Simulation summary

With HSE06 with spin–orbit coupling, we obtain for p-type transport in Sr6SbP3 (space group P2_1/m) a S (300 K, doping 1e+18 cm⁻³) of 580 uV/K, a S (300 K, doping 1e+19 cm⁻³) of 382 uV/K, a S (300 K, doping 1e+20 cm⁻³) of 186 uV/K and a S (300 K, doping 1e+21 cm⁻³) of 6 uV/K.
With DFT-r2SCAN, we obtain for Be2TeS (space group I-42d) (at 300 K) a phonon frequency below which 50% of the heat is carried for a grain size of 100 nm of 87 cm-1 and a phonon frequency below which 90% of the heat is carried for a grain size of 100 nm of 222 cm-1.